{"formula": "SiO₂ with an amorphous structure", "case": "one NH3 molecule, diffusion bottleneck of a single cell, in an Si12O12 ring, centered 2.2 Å from the closest atom of the guest-free glass, closest contact d(H–O) = 2.10 Å", "xc": "r²SCAN+rVV10", "remark": "a learned potential made the glass; a lower path may be missing", "length of the diffusive jump over the energy barrier [Å]": 3.8, "max net atomic shift over the hop (glass atoms only) [Å]": 0.3, "hopping barrier for that one jump from its shallower minimum, using coarser settings [eV]": 0.60, "diffusion barrier of that individual hop from its more stable site, with coarser settings [eV]": 1.01}
{"formula": "methyl-terminated OSG (SiCOH) with Me/Si ≈ 0.67 (Si₂₇C₁₈O₄₅H₅₄ cell)", "case": "one HCl molecule, in the limiting constriction of one cell, whose centre lies 1.96 Å from the nearest atom of the undistorted network, shortest contact 1.91 Å for H···O", "xc": "r²SCAN+rVV10", "remark": "the glass is a bond-switching model; a lower path may be missing", "length of the diffusive jump over the energy barrier [Å]": 1.3, "max net atomic shift over the hop (glass atoms only) [Å]": 1.7, "hopping barrier for that one jump from its shallower minimum, using coarser settings [eV]": 0.02, "diffusion barrier of that individual hop from its more stable site, with coarser settings [eV]": 0.12}
{"formula": "phosphosilicate glass with one P to eight Si (modelled as Si32P4O74)", "case": "one CH4 molecule, at one cell's bottleneck, centred 2.82 Å from the nearest atom of the undisturbed glass, closest contact H to O 2.44 Å", "xc": "r²SCAN+rVV10", "remark": "the glass is a bond-switching model; bonds of the glass change; the gas only turns or shifts at the saddle; counted from a lower form of the glass; one of the path's saddles is unconfirmed, so the barrier may be too low", "length of the diffusive jump over the energy barrier [Å]": 0.1, "max net atomic shift over the hop (glass atoms only) [Å]": 2.4, "hopping barrier for that one jump from its shallower minimum, using coarser settings [eV]": 0.81, "diffusion barrier of that individual hop from its more stable site, with coarser settings [eV]": 1.06}
{"formula": "borophosphosilicate glass (Si₂₈B₆P₄O₇₅, B:P:Si = 3:2:14)", "case": "one H2 molecule, at the bottleneck in one glass model, encircled by 4 Si, 1 B, 2 P and 7 O atoms, centred 1.96 Å from the closest atom of the undistorted host, tightest contact 2.35 Å from guest H to host O", "xc": "r²SCAN+rVV10", "remark": "the glass is a bond-switching model", "length of the diffusive jump over the energy barrier [Å]": 4.8, "max net atomic shift over the hop (glass atoms only) [Å]": 0.2, "hopping barrier for that one jump from its shallower minimum, using coarser settings [eV]": 0.42, "diffusion barrier of that individual hop from its more stable site, with coarser settings [eV]": 0.44}